Calculated properties

MoOCl4* → MoCl4* + O* on Mo(110) precovered with 10.7 Si/nm², 1.12 nm² cell
functional: harmonic transition-state theory on r2SCAN+rVV10//rev-vdW-DF2
remark: the same calculation in rev-vdW-DF2 missed its lab check on clean surfaces' barriers; may be too fast, as any rise to the separated fragments isn't counted
log₁₀ of the surface reaction probability per collision from the gas phase at 300 °C: 0.0

dissociation of adsorbed HCOOH into adsorbed CHOH and O on CO-precovered Ru(0001) (5.9 CO per nm²), 1.02 nm² cell
functional: harmonic transition-state theory on RPBE//rev-vdW-DF2
remark: any barrier to entering the layer is left out
log10(sr) at 300 °C, with sr the reactive sticking coefficient without blocking by the layer: -15.8

RhCl(PF3)2(a) → RhCl(PF3)(a) + PF3(a) on chlorine-precovered rhodium (111) at 2.5 Cl nm⁻², 1.57 nm² cell
functional: harmonic transition-state theory on RPBE//rev-vdW-DF2
remark: no saddle, as the path falls straight to the products; may be too fast, as any rise to the separated fragments isn't counted
log10(sr) at 300 °C, with sr the reactive sticking coefficient without blocking by the layer: 0.0

reaction HCl* → Cl* + H* on Al-terminated θ-CuAl2(001) precovered with 5.5 Cl per nm², 1.46 nm² cell
functional: harmonic transition-state theory on optB88-vdW//rev-vdW-DF2
remark: the same calculation in rev-vdW-DF2 missed its lab check on clean surfaces' barriers; any barrier to entering the layer is left out
log10(sr) at 300 °C, with sr the reactive sticking coefficient without blocking by the layer: -2.1